Calculated properties

r2SCAN+rVV10 run on hydrogen-terminated germanium (111) with one Ge-H bond per top-layer atom, etch step (*Ge)SiCl3 → *GeCl + SiCl2(g) (SiCl2 leaving), 1.25 nm² cell finished: interatomic distance between the newly bonded Ge and Cl atoms in the product = 2.20 Å